DFT results

Compound	Space group	Theory	Result
K2Sr3I8	C2/m	HSE06	computed direct band gap 5.12 eV; computed E_gap with SO coupling 4.79 eV; computed minimum direct band gap with spin-orbit coupling 4.82 eV
RbTlSnBr4	I4mm	r2SCAN+rVV10	computed direct band gap 1.22 eV; computed E_gap with SO coupling 1.03 eV
Rb2OsF6	I4/mmm	HSE06	computed direct band gap 2.34 eV
GeH2At2	C2/m	r2SCAN+rVV10	computed direct band gap 2.21 eV; computed E_gap with SO coupling 1.28 eV; computed minimum direct band gap with spin-orbit coupling 1.55 eV
Sr3Ti2MoO9	C2/m	r2SCAN+U	computed direct band gap 0.58 eV
Li2Mn2Cl7	C2/m	HSE06	computed direct band gap 0.99 eV
SrCdTc2O8	I-4	HSE06	computed direct band gap 1.64 eV
CuAuAl2O4	P-6m2	r2SCAN	computed direct band gap 2.38 eV; computed E_gap with SO coupling 1.29 eV
Cs6Br3ClF2	C2/m	HSE06	computed direct band gap 5.60 eV; computed E_gap with SO coupling 5.45 eV; computed minimum direct band gap with spin-orbit coupling 5.45 eV
Ca3PbTe4	Cmmm	r2SCAN+rVV10	computed direct band gap 2.39 eV; computed E_gap with SO coupling 1.93 eV
LiUSn2S5	Cmc21	HSE06	computed direct band gap 0.89 eV
Ba2Pb2Cu2TaO8Cl	P4/mmm	HSE06	computed direct band gap 2.52 eV
K2NiF4-type dicalcium silicate	I4/mmm	HSE06	computed direct band gap 6.95 eV; computed E_gap with SO coupling 6.12 eV
Rb6CaBr8	R-3	HSE06	computed direct band gap 5.39 eV; computed E_gap with SO coupling 5.22 eV; computed minimum direct band gap with spin-orbit coupling 5.22 eV
BaMg2MnSe4	Cmcm	HSE06	computed direct band gap 2.70 eV
K4PuO5	P-1	HSE06	computed direct band gap 2.37 eV
Rb2PbCl4F2	C2/m	HSE06	computed direct band gap 3.08 eV; computed E_gap with SO coupling 3.10 eV; computed minimum direct band gap with spin-orbit coupling 3.10 eV
LaPtSbO6	P312	HSE06	computed direct band gap 4.28 eV; computed E_gap with SO coupling 4.10 eV; computed minimum direct band gap with spin-orbit coupling 4.13 eV
CaLuAl3O7	P21	HSE06	computed direct band gap 5.99 eV; computed E_gap with SO coupling 5.78 eV
Li3FeSiO5	Pna21	r2SCAN+U	computed direct band gap 3.31 eV
C5H11CuN3O3	P-1	HSE06	computed direct band gap 4.47 eV
NaLi2SbCl8	P-1	HSE06	computed direct band gap 2.48 eV; computed E_gap with SO coupling 2.42 eV; computed minimum direct band gap with spin-orbit coupling 2.47 eV
CoHPO4·H2O	R-3	r2SCAN+U	computed direct band gap 3.73 eV
gadolinium scandate	R-3	HSE06	computed direct band gap 6.16 eV